Calculated properties

r²SCAN predicts that an interstitial nitrogen atom in tantalum hemicarbide (space group No. 164) (lowest-energy site, N coordinated by 6 Ta and 2 C) has a ħω_min of the three N normal modes (frozen host) of 68 meV, an energy quantum of the second-highest of the three localised nitrogen vibrations with the host held fixed of 68 meV and an energy of the highest of the three local vibrational modes of N in a frozen host lattice of 74 meV.